Relaxed structures from a DFT study of interstitial Mo at the 90° Shockley partial in Si (Fd-3m)

They can include metastable forms and reference structures, such as a clean host or a free molecule. Learned potentials proposed many of the starting structures, and made any amorphous part.

The defect in the dipole's cell (MoSi576, charge -2, net moment 1.7 μB), relaxed in r2SCAN:
577
Lattice="18.8433 -18.9121 -0.0004 21.0148 18.9121 -0.0003 0 0 15.3992" pbc="T T T"
Si 16.454 -12.988 0.032
Si 23.081 -12.996 0.039
Si 18.668 -12.204 0.03
Si 25.256 -12.163 0.035
Si 11.937 -9.826 0.02
Si 7.476 -6.649 0.039
Si 9.704 -5.78 0.037
Si 31.701 -2.776 0.032
Si 30.796 3.454 0.009
Si 30.754 5.846 0.02
Si 32.974 6.698 0.03
Si 28.497 9.865 0.021
Si 15.15 12.18 0.013
Si 21.75 12.211 0.022
Si 17.327 13.005 0.02
Si 23.966 12.998 0.033
Si 21.005 -16.155 0.083
Si 16.554 -15.348 0.066
Si 9.696 -3.365 0.059
Si 5.062 -2.748 0.091
Si 26.05 -0.432 0.051
Si 31.354 -0.413 0.12
Si 35.356 2.766 0.072
Si 8.65 2.891 0.121
Si 4.34 3.564 0.089
Si 17.226 15.359 0.059
Si 23.865 15.358 0.07
Si 19.405 16.162 0.069
Si 4.731 -0.393 0.234
Si 37.93 -0.392 0.151
Si 2.474 0.399 0.162
Si 35.669 0.405 0.188
Si 9.099 0.612 0.515
Si 28.027 -0.669 1.442
Si 11.366 0.618 1.444
Si 15.76 -0.398 1.707
Si 24.609 0.394 1.745
Si 26.331 -3.668 1.832
Si 13.148 -3.472 1.828
Si 19.88 -3.548 1.845
Si 28.513 -2.924 1.808
Si 15.446 -2.741 1.829
Si 22.107 -2.742 1.84
Si 22.372 -0.391 1.804
Si 18.018 0.392 1.773
Si 18.299 2.742 1.825
Si 24.98 2.729 1.844
Si 11.784 2.902 1.787
Si 20.534 3.548 1.84
Si 27.287 3.455 1.816
Si 14 3.59 1.808
Si 14.058 5.93 1.844
Si 21.925 -9.863 1.92
Si 15.287 -9.837 1.922
Si 28.513 -9.801 1.868
Si 17.517 -9.057 1.915
Si 24.118 -9.067 1.913
Si 10.811 -9.018 1.947
Si 30.717 -6.786 1.853
Si 17.545 -6.695 1.88
Si 24.113 -6.733 1.883
Si 26.311 -5.985 1.865
Si 13.08 -5.85 1.878
Si 19.774 -5.905 1.877
Si 32.879 -5.933 1.92
Si 32.796 -3.584 1.949
Si 27.351 5.846 1.874
Si 20.641 5.907 1.871
Si 29.602 6.635 1.939
Si 16.264 6.702 1.865
Si 22.872 6.702 1.881
Si 9.687 6.794 1.863
Si 16.277 9.049 1.895
Si 29.61 9.038 1.946
Si 22.902 9.064 1.912
Si 11.897 9.809 1.862
Si 18.475 9.854 1.907
Si 25.132 9.85 1.923
Si 18.431 12.209 1.939
Si 17.689 -16.146 1.998
Si 19.886 -15.356 2
Si 13.09 -13.007 1.962
Si 19.778 -13.003 1.961
Si 15.316 -12.207 1.953
Si 21.975 -12.213 1.958
Si 10.824 -6.615 1.952
Si 6.317 -5.882 1.969
Si 6.244 -3.51 2.004
Si 34.949 -2.75 1.981
Si 8.466 -2.645 2.018
Si 31.945 2.693 1.984
Si 5.439 2.764 2.024
Si 34.175 3.534 1.987
Si 7.57 3.654 2.034
Si 7.508 5.986 1.966
Si 25.106 12.22 1.954
Si 20.631 13.002 1.951
Si 20.523 15.358 1.987
Si 22.722 16.149 2.001
Si 1.4 -0.403 2.079
Si 34.508 -0.412 2.092
Si 39.006 0.406 2.066
Si 32.173 0.328 2.193
Si 5.801 0.416 2.182
Si 8.084 -0.308 2.375
Si 12.391 -0.304 3.437
Si 27.774 0.345 3.539
Si 14.686 0.399 3.612
Si 29.601 -3.733 3.728
Si 12.027 -2.645 3.745
Si 19.074 -0.401 3.716
Si 25.545 -0.389 3.728
Si 21.314 0.412 3.735
Si 15.011 2.743 3.727
Si 10.781 3.752 3.738
Si 18.624 -9.849 3.846
Si 25.215 -9.834 3.842
Si 20.837 -9.058 3.84
Si 27.414 -9.06 3.8
Si 14.159 -9.049 3.842
Si 14.188 -6.669 3.807
Si 20.856 -6.701 3.809
Si 27.401 -6.743 3.787
Si 29.614 -6.043 3.759
Si 16.439 -5.904 3.8
Si 23.065 -5.901 3.803
Si 16.542 -3.542 3.762
Si 23.152 -3.545 3.776
Si 18.797 -2.752 3.767
Si 25.361 -2.754 3.751
Si 28.351 2.656 3.763
Si 21.618 2.759 3.765
Si 17.233 3.535 3.754
Si 23.879 3.549 3.767
Si 17.333 5.893 3.786
Si 23.98 5.91 3.802
Si 10.783 6.058 3.776
Si 13.003 6.738 3.774
Si 19.548 6.696 3.799
Si 26.233 6.672 3.804
Si 12.996 9.06 3.788
Si 19.573 9.056 3.828
Si 26.259 9.054 3.841
Si 15.188 9.852 3.814
Si 21.788 9.85 3.841
Si 15.142 12.194 3.84
Si 21.005 -16.157 3.932
Si 16.546 -15.352 3.914
Si 16.449 -12.992 3.882
Si 23.08 -12.999 3.889
Si 18.664 -12.208 3.88
Si 25.254 -12.166 3.886
Si 11.922 -9.848 3.871
Si 7.474 -6.652 3.889
Si 9.703 -5.781 3.888
Si 9.696 -3.366 3.909
Si 31.732 -2.865 3.914
Si 5.063 -2.749 3.94
Si 35.345 2.761 3.917
Si 30.701 3.377 3.885
Si 4.339 3.562 3.939
Si 30.705 5.796 3.879
Si 32.938 6.664 3.882
Si 28.493 9.862 3.87
Si 21.75 12.211 3.871
Si 17.324 13.007 3.863
Si 23.966 12.997 3.884
Si 17.215 15.361 3.899
Si 23.866 15.357 3.919
Si 19.396 16.161 3.911
Si 37.897 -0.396 3.972
Si 2.473 0.397 4.01
Si 35.62 0.395 3.998
Si 8.653 2.89 3.971
Si 4.732 -0.394 4.083
Si 31.234 -0.588 4.241
Si 9.104 0.611 4.363
Si 28.995 -0.626 5.23
Si 11.371 0.618 5.295
Si 28.607 -2.902 5.638
Si 15.756 -0.399 5.567
Si 18.013 0.394 5.641
Si 11.784 2.902 5.638
Si 28.514 -9.804 5.721
Si 30.715 -6.779 5.695
Si 17.541 -6.697 5.732
Si 24.142 -6.7 5.729
Si 13.078 -5.853 5.728
Si 19.769 -5.906 5.73
Si 26.346 -5.928 5.706
Si 26.393 -3.589 5.673
Si 13.147 -3.473 5.679
Si 19.872 -3.548 5.701
Si 15.444 -2.742 5.683
Si 22.1 -2.741 5.701
Si 22.343 -0.39 5.679
Si 24.564 0.419 5.671
Si 18.3 2.742 5.68
Si 24.956 2.756 5.702
Si 20.535 3.549 5.696
Si 27.254 3.498 5.697
Si 14.001 3.588 5.659
Si 14.06 5.928 5.693
Si 20.642 5.907 5.723
Si 27.333 5.872 5.736
Si 16.264 6.705 5.711
Si 22.874 6.699 5.733
Si 9.688 6.792 5.714
Si 16.276 9.054 5.736
Si 11.895 9.814 5.709
Si 17.688 -16.146 5.843
Si 19.887 -15.354 5.847
Si 13.084 -13.015 5.81
Si 19.782 -12.998 5.809
Si 15.311 -12.21 5.801
Si 21.98 -12.204 5.807
Si 15.284 -9.841 5.771
Si 21.936 -9.85 5.769
Si 17.513 -9.058 5.765
Si 10.809 -9.02 5.797
Si 24.131 -9.044 5.762
Si 10.823 -6.617 5.801
Si 32.896 -5.974 5.78
Si 6.317 -5.883 5.818
Si 32.829 -3.642 5.823
Si 34.963 -2.758 5.836
Si 31.945 2.666 5.832
Si 34.168 3.526 5.832
Si 7.509 5.985 5.816
Si 29.59 6.635 5.795
Si 29.607 9.038 5.797
Si 22.902 9.062 5.763
Si 25.134 9.842 5.773
Si 18.476 9.853 5.755
Si 18.43 12.209 5.784
Si 25.107 12.215 5.803
Si 20.629 13.003 5.798
Si 20.52 15.36 5.831
Si 22.72 16.149 5.847
Si 6.244 -3.512 5.853
Si 8.465 -2.646 5.868
Si 1.387 -0.404 5.918
Si 38.984 0.402 5.895
Si 5.441 2.764 5.873
Si 7.572 3.654 5.883
Si 34.588 -0.41 5.964
Si 5.807 0.416 6.029
Si 32.303 0.318 6.094
Si 8.088 -0.309 6.221
Si 28.031 0.32 7.244
Si 12.394 -0.303 7.292
Si 25.743 -0.391 7.503
Si 14.689 0.401 7.472
Si 27.414 -9.048 7.646
Si 27.408 -6.726 7.634
Si 29.625 -6.046 7.616
Si 29.625 -3.738 7.584
Si 16.542 -3.542 7.615
Si 23.182 -3.531 7.621
Si 18.797 -2.751 7.625
Si 25.402 -2.735 7.598
Si 12.027 -2.643 7.596
Si 19.08 -0.402 7.585
Si 21.321 0.411 7.616
Si 15.011 2.746 7.58
Si 28.394 2.655 7.595
Si 21.615 2.759 7.626
Si 17.234 3.538 7.607
Si 23.871 3.555 7.633
Si 10.78 3.75 7.588
Si 17.332 5.897 7.637
Si 10.783 6.056 7.626
Si 13.002 6.736 7.62
Si 12.998 9.057 7.632
Si 16.453 -12.989 7.729
Si 23.083 -12.995 7.737
Si 18.668 -12.203 7.728
Si 25.256 -12.162 7.734
Si 11.924 -9.845 7.72
Si 18.63 -9.844 7.694
Si 25.219 -9.828 7.69
Si 20.844 -9.05 7.689
Si 14.161 -9.047 7.692
Si 7.474 -6.65 7.739
Si 14.189 -6.668 7.658
Si 20.869 -6.692 7.656
Si 16.439 -5.903 7.652
Si 23.082 -5.887 7.65
Si 9.702 -5.781 7.737
Si 30.723 3.386 7.733
Si 30.717 5.801 7.726
Si 23.977 5.915 7.662
Si 19.549 6.695 7.652
Si 26.23 6.675 7.673
Si 32.945 6.669 7.73
Si 19.572 9.055 7.678
Si 26.258 9.055 7.701
Si 15.195 9.835 7.669
Si 21.788 9.848 7.691
Si 28.493 9.863 7.722
Si 15.157 12.17 7.699
Si 21.749 12.209 7.719
Si 17.332 13.001 7.714
Si 23.966 12.994 7.732
Si 21.008 -16.154 7.777
Si 16.551 -15.349 7.76
Si 9.696 -3.366 7.759
Si 31.764 -2.891 7.769
Si 5.062 -2.749 7.787
Si 37.93 -0.394 7.834
Si 2.477 0.399 7.844
Si 35.353 2.76 7.764
Si 8.651 2.89 7.821
Si 4.341 3.565 7.786
Si 17.23 15.354 7.752
Si 23.865 15.355 7.766
Si 19.407 16.16 7.763
Si 4.733 -0.394 7.924
Si 35.669 0.4 7.869
Si 31.333 -0.605 8.097
Si 9.098 0.611 8.214
Si 29.097 -0.599 9.071
Si 11.363 0.618 9.144
Si 15.767 -0.399 9.427
Si 30.729 -6.795 9.543
Si 26.421 -3.564 9.53
Si 13.147 -3.472 9.529
Si 19.894 -3.542 9.548
Si 28.638 -2.872 9.49
Si 15.445 -2.741 9.534
Si 22.127 -2.735 9.546
Si 22.459 -0.392 9.512
Si 18.03 0.393 9.507
Si 24.733 0.413 9.486
Si 18.301 2.743 9.534
Si 24.991 2.754 9.545
Si 11.783 2.902 9.488
Si 13.998 3.593 9.51
Si 14.057 5.934 9.545
Si 15.318 -12.206 9.649
Si 15.289 -9.836 9.62
Si 21.942 -9.844 9.617
Si 28.514 -9.8 9.567
Si 17.519 -9.054 9.614
Si 10.811 -9.017 9.646
Si 24.138 -9.035 9.61
Si 17.55 -6.692 9.58
Si 24.154 -6.69 9.577
Si 32.909 -5.987 9.632
Si 19.781 -5.9 9.578
Si 26.358 -5.909 9.556
Si 13.079 -5.85 9.578
Si 20.536 3.546 9.556
Si 27.285 3.46 9.551
Si 27.354 5.847 9.589
Si 20.642 5.906 9.579
Si 29.601 6.637 9.643
Si 16.263 6.704 9.565
Si 22.873 6.7 9.592
Si 9.686 6.795 9.562
Si 29.61 9.039 9.645
Si 16.277 9.05 9.595
Si 22.901 9.063 9.616
Si 11.9 9.803 9.556
Si 25.134 9.845 9.629
Si 18.476 9.851 9.606
Si 18.434 12.205 9.635
Si 20.633 13 9.648
Si 17.701 -16.14 9.688
Si 19.896 -15.348 9.695
Si 13.092 -13.01 9.657
Si 19.788 -12.993 9.657
Si 21.985 -12.198 9.656
Si 10.824 -6.615 9.651
Si 6.315 -5.881 9.668
Si 32.854 -3.658 9.676
Si 6.242 -3.509 9.702
Si 34.982 -2.762 9.687
Si 8.463 -2.645 9.717
Si 39.035 0.412 9.737
Si 31.962 2.666 9.681
Si 5.437 2.765 9.722
Si 34.183 3.53 9.679
Si 7.569 3.654 9.733
Si 7.508 5.986 9.665
Si 25.105 12.217 9.656
Si 20.527 15.355 9.682
Si 22.726 16.148 9.696
Si 1.418 -0.401 9.762
Si 34.625 -0.41 9.823
Si 5.796 0.416 9.878
Si 32.344 0.322 9.955
Si 8.08 -0.308 10.072
Si 12.384 -0.304 11.137
Si 28.118 0.278 11.113
Si 14.676 0.403 11.314
Si 29.65 -3.756 11.418
Si 12.024 -2.644 11.444
Si 19.141 -0.406 11.432
Si 25.841 -0.414 11.386
Si 15.009 2.746 11.428
Si 10.778 3.753 11.437
Si 18.635 -9.839 11.542
Si 25.22 -9.826 11.539
Si 14.167 -9.041 11.54
Si 20.849 -9.048 11.538
Si 27.416 -9.046 11.494
Si 14.194 -6.663 11.505
Si 20.875 -6.69 11.505
Si 27.414 -6.724 11.481
Si 29.638 -6.058 11.457
Si 16.446 -5.9 11.499
Si 23.089 -5.887 11.5
Si 16.55 -3.539 11.462
Si 23.194 -3.532 11.471
Si 18.809 -2.75 11.467
Si 25.416 -2.737 11.469
Si 21.421 0.402 11.46
Si 28.453 2.659 11.46
Si 21.644 2.755 11.474
Si 17.231 3.539 11.457
Si 23.901 3.539 11.477
Si 17.331 5.897 11.488
Si 23.989 5.902 11.511
Si 10.782 6.059 11.475
Si 13 6.743 11.475
Si 19.546 6.699 11.503
Si 26.241 6.66 11.519
Si 26.265 9.048 11.549
Si 12.995 9.066 11.491
Si 19.571 9.058 11.53
Si 15.193 9.84 11.525
Si 21.787 9.851 11.543
Si 21.005 -16.154 11.631
Si 16.569 -15.34 11.607
Si 16.463 -12.982 11.577
Si 23.082 -12.994 11.588
Si 18.676 -12.198 11.577
Si 25.256 -12.161 11.584
Si 11.931 -9.837 11.568
Si 7.473 -6.649 11.588
Si 9.703 -5.779 11.587
Si 9.694 -3.365 11.608
Si 31.785 -2.897 11.611
Si 5.062 -2.748 11.639
Si 35.378 2.771 11.607
Si 30.758 3.404 11.587
Si 4.34 3.565 11.637
Si 30.731 5.813 11.572
Si 32.957 6.68 11.577
Si 28.495 9.867 11.568
Si 15.155 12.176 11.563
Si 21.749 12.212 11.573
Si 17.335 12.996 11.566
Si 23.965 12.999 11.584
Si 17.236 15.346 11.605
Si 23.865 15.359 11.619
Si 19.413 16.158 11.613
Si 37.985 -0.391 11.664
Si 2.471 0.399 11.708
Si 35.757 0.419 11.683
Si 8.65 2.891 11.67
Si 4.73 -0.393 11.783
Si 31.375 -0.605 11.935
Si 9.096 0.611 12.063
Si 29.153 -0.737 12.898
Si 11.362 0.619 12.993
Si 28.633 -2.954 13.329
Si 15.762 -0.398 13.255
Si 18.022 0.394 13.323
Si 11.781 2.903 13.337
Si 28.514 -9.799 13.416
Si 30.717 -6.768 13.413
Si 17.55 -6.692 13.428
Si 24.151 -6.698 13.429
Si 19.779 -5.905 13.425
Si 26.355 -5.925 13.408
Si 13.082 -5.848 13.425
Si 26.407 -3.589 13.392
Si 13.149 -3.47 13.376
Si 19.885 -3.55 13.395
Si 22.124 -2.763 13.398
Si 15.446 -2.74 13.378
Si 22.498 -0.427 13.403
Si 24.757 0.434 13.374
Mo 27.141 1.024 13.413
Si 18.308 2.742 13.376
Si 24.994 2.767 13.411
Si 20.543 3.549 13.394
Si 27.341 3.494 13.407
Si 13.997 3.592 13.359
Si 14.057 5.932 13.394
Si 20.644 5.907 13.422
Si 16.262 6.705 13.416
Si 22.877 6.698 13.434
Si 9.687 6.796 13.411
Si 16.276 9.051 13.447
Si 11.895 9.822 13.416
Si 17.693 -16.142 13.546
Si 19.891 -15.351 13.549
Si 13.11 -12.989 13.505
Si 19.784 -12.995 13.509
Si 15.331 -12.194 13.498
Si 21.982 -12.201 13.507
Si 15.295 -9.828 13.469
Si 21.939 -9.847 13.468
Si 17.523 -9.051 13.463
Si 10.816 -9.011 13.494
Si 24.135 -9.041 13.461
Si 10.826 -6.611 13.499
Si 32.9 -5.965 13.493
Si 6.316 -5.881 13.518
Si 34.977 -2.766 13.533
Si 32.014 2.702 13.509
Si 34.218 3.558 13.524
Si 27.366 5.865 13.453
Si 7.508 5.987 13.514
Si 29.618 6.649 13.491
Si 22.904 9.061 13.463
Si 29.614 9.05 13.492
Si 25.134 9.846 13.473
Si 18.475 9.854 13.458
Si 18.432 12.209 13.491
Si 25.106 12.218 13.503
Si 20.631 13.004 13.502
Si 20.525 15.36 13.538
Si 32.829 -3.631 13.55
Si 6.243 -3.51 13.553
Si 8.463 -2.645 13.568
Si 1.4 -0.4 13.629
Si 34.737 -0.404 13.613
Si 39.006 0.408 13.616
Si 5.439 2.765 13.573
Si 7.57 3.655 13.582
Si 22.723 16.151 13.551
Si 5.8 0.417 13.732
Si 32.531 0.38 13.682
Si 8.082 -0.308 13.924
Si 12.39 -0.302 14.985
Si 29.102 0.332 15.073
Si 19.093 -0.408 15.25
Si 14.684 0.401 15.157
Si 27.417 -9.05 15.345
Si 27.407 -6.728 15.337
Si 29.622 -6.023 15.335
Si 16.445 -5.9 15.348
Si 29.599 -3.709 15.313
Si 16.545 -3.541 15.308
Si 23.186 -3.543 15.325
Si 18.801 -2.754 15.314
Si 25.392 -2.726 15.305
Si 12.028 -2.643 15.293
Si 21.344 0.41 15.274
Si 15.011 2.746 15.275
Si 28.53 2.663 15.331
Si 21.632 2.758 15.316
Si 17.234 3.537 15.301
Si 23.89 3.545 15.335
Si 10.778 3.752 15.287
Si 17.332 5.895 15.335
Si 10.782 6.058 15.325
Si 13.001 6.739 15.323
Si 19.547 6.697 15.348
Si 12.996 9.061 15.338
Si 18.629 -9.845 15.393
Si 25.218 -9.829 15.39
Si 20.842 -9.054 15.389
Si 14.172 -9.036 15.391
Si 14.194 -6.66 15.356
Si 20.867 -6.696 15.355
Si 23.08 -5.897 15.351
Si 23.984 5.909 15.356
Si 26.233 6.679 15.37
Si 19.572 9.057 15.378
Si 26.262 9.059 15.395
Si 15.191 9.843 15.376
Si 21.787 9.85 15.389
